When SrMnZrN₃ [P2₁/m] is calculated with r2SCAN, the K0 is 77 GPa.
We ran r²SCAN+rVV10 on AgGaP₂Se₆ [P3̄1c] and found that its basal-plane hole effective mass is 1.3 m_e and its mh* (∥ c) is 2.9 m_e.
We ran r²SCAN+rVV10 on Bi₂Se₃ [P2₁/m] and found that its second-order elastic constant C11 is 34.3 GPa, its second-order elastic constant C12 is 12.2 GPa, its second-order elastic constant C13 is 18.6 GPa, its second-order elastic constant C22 is 76.0 GPa, its second-order elastic constant C23 is 20.2 GPa and its second-order elastic constant C33 is 52.9 GPa.
We ran r²SCAN+rVV10 on RbUTeSe [R3m] and found that its CBM effective mass is 0.46 m_e.
We ran r2SCAN on V₃GaN [Pm3̄m] and found that its magnetization M is 0.0 μB/atom.
When LaCuSi [P6₃/mmc] is calculated with r2SCAN, the second-order elastic constant C11 is 164 GPa, the second-order elastic constant C12 is 45.1 GPa, the second-order elastic constant C13 is 62.8 GPa, the second-order elastic constant C33 is 115 GPa and the second-order elastic constant C44 is 48.4 GPa.
When MoNi8 [I4/mmm] is calculated with r2SCAN, the formation energy is 0.0 eV/atom.
When CsLiZn2H6 [C2/c] is calculated with r²SCAN shifted to the HSE06 gap, the index of refraction for 589 nm light polarized perpendicular to the bc-plane is 1.71, the refractive index at 589 nm for light polarized along b is 1.73 and the index of refraction for c-polarized light (589 nm) is 1.78.
We ran r²SCAN+rVV10 on SrLa2YSe4 [P2/m] and found that its volume per atom is 27 Å^3/atom.
We ran r²SCAN+rVV10 on Ba₆TeSe₄ [Cmcm] and found that its interstitial electron count per f.u. is 0.23.
When EuHI [P4/nmm] is calculated with r²SCAN+rVV10, the K0 is 23 GPa.
We ran r2SCAN on the 155Gd Mössbauer spectrum of GdGa [Cmcm] and found that its Gd Mössbauer isomer shift with respect to a source in SmPd₃ is 0.40 mm/s, its Gd quadrupole coupling constant is 1.09 mm/s, its Vzz(Gd) is 2.49 ×10²¹ V/m² and its electric field gradient asymmetry η at the gadolinium nucleus is 0.60.